When Ta5P3 [Pnma] is calculated with rev-vdW-DF2 (remark: not checked against measurements), the harmonic Gibbs free energy of formation at 200 °C from solid Ta and black phosphorus is -0.746 eV/atom, the harmonic Gibbs free energy of formation at 300 °C from solid Ta and black phosphorus is -0.741 eV/atom and the harmonic Gibbs free energy of formation at 400 °C from solid Ta and black phosphorus is -0.736 eV/atom. When the 180° domain wall on (10-10) in wurtzite Al0.667Mg0.167Si0.167N (the zigzag inversion boundary IDB*, one random arrangement of 216 sites) is calculated with r²SCAN+rVV10 (remark: not checked against measurements), the domain-wall energy is 223 mJ/m² and the mean DW migration barrier, planar wall, per step is 602 mJ/m². When an O atom (bonded to 1 In and 3 Zn; 3.56 Å from the defect) at interstitial H (charge +1; as a hydroxyl; nearest metals Zn at 2.4 Å, Zn at 2.6 Å, Zn at 2.6 Å, In at 2.7 Å and Zn at 2.8 Å) in amorphous In-Zn oxide (In:Zn = 1:2) is calculated with r²SCAN (remark: such values missed their lab check; a learned potential made the glass), the ¹⁷O quadrupolar coupling constant C_Q is 3.01 MHz and the EFG asymmetry parameter η is 0.69. We ran r²SCAN ΔSCF on r²SCAN+rVV10 geometries on a surface O atom (bonded to Si, and to Hf of the adsorbate; 0.3 Å below the adsorbate-free surface's top heavy atom) beside the adsorbed product of the step O-Hf(NEt2)3* + NH3 → O-Hf(NH2)(NEt2)2* + HNEt2 (earlier: Hf(NEt2)4 binds at O-H and loses NEt2 as HNEt2) on α-cristobalite SiO2(101) surface with 4.9 single silanol groups per nm² (coverage 0.61 × 10¹⁴ cm⁻²) (remark: its lab check passed, but had no case like this; the product may have lower forms) and found that its O 1s binding energy (referenced to the vacuum level of the adsorbate-free surface, calibrated to one measured line) is 536.37 eV, its ΔE_B(O 1s) relative to the substrate line is -1.61 eV, its initial-state component of the O 1s binding energy shift with respect to the substrate line is -0.93 eV and its final-state contribution to the O 1s core-level shift relative to the substrate peak is -0.68 eV. When SiH3(NEt2) adsorbed on β-Si3N4(0001) with 6.0 NH2 and 6.0 NH per nm² (non-dissociative adsorption, θ = 0.67 nm⁻²) is calculated with r²SCAN+rVV10, the slab deformation energy is 0.01 eV, the E_def(adsorbate) is 0.02 eV, the interaction energy of the strained adsorbate and surface in the distortion/interaction analysis is -0.56 eV and the E_c^nl contribution to E_ads is -0.34 eV. We ran HSE06 on r²SCAN geometries on an H atom (neighbours Zn at 1.66 Å (which has 3 O), Zn at 1.75 Å (3 O); nearest O at 2.69 and 2.70 Å) at an O vacancy holding one H (charge -1; as H on metal; the missing O was bonded to 1 In and 3 Zn; nearest metals Zn at 1.7 Å, Zn at 1.9 Å, Zn at 2.6 Å, In at 3.1 Å and Ga at 3.3 Å) in amorphous InGaZnO4 (remark: such values missed their lab check, which had only other elements; a learned potential made the glass; metals trap two of the electrons, and in HSE06 such forms are almost never as stable as charge +1) and found that its ²H quadrupole coupling C_Q (eQV_zz/h) is 0.056 MHz and its EFG asymmetry parameter η is 0.44. When one added water molecule (whole or as two hydroxyls) in amorphous In-Ga oxide (In:Ga = 3:1) (at a site beside a void where it rests at charge 0 as two hydroxyls, with O bonded to Ga at 1.97 Å, In at 2.23 Å, In at 2.63 Å, and O bonded to Ga at 1.91 Å, In at 2.28 Å) is calculated with r²SCAN (remark: a learned potential made the glass; not checked against measurements, and a related check on crystals missed; one site in one model), the energy of two hydroxyls relative to the intact molecule is -0.78 eV. We ran optB88-vdW//r²SCAN+rVV10 on the reaction C4H9S* + NH3 → BuSH + NH2* at a full inhibitor layer of butanethiol (bound by BuSH → C4H9S* + ½ H2; 6.1 per nm²) on Cu(111) (clean surface) (in-plane cell area 1.48 nm²) (remark: r2SCAN+rVV10 missed its lab check on layers' densities and losses; a higher saddle may lie on the way) and found that its transition-state energy relative to the separated reactants is 1.49 eV.